Computed values

We ran r²SCAN ΔSCF on a Zn atom (with a share of the trapped electrons; neighbours O at 2.02, 2.02 and 2.03 Å; nearest metal In at 2.50 Å; 5.41 Å from the defect) at an O vacancy holding one H (charge -1; as H on metal; the missing O was bonded to 1 In and 3 Zn; nearest metals Zn at 1.7 Å, Zn at 1.9 Å, Zn at 2.6 Å, In at 3.1 Å and Ga at 3.3 Å) in InGaZnO4 (amorphous) (remark: not checked against measurements; a learned potential made the glass; metals trap two of the electrons, and in HSE06 such forms are almost never as stable as charge +1; without the cell's charged background, about 0.2 eV higher per unit of positive charge) and found that its ΔEB(Zn 2p) with respect to the pristine-film Zn average is 0.23 eV.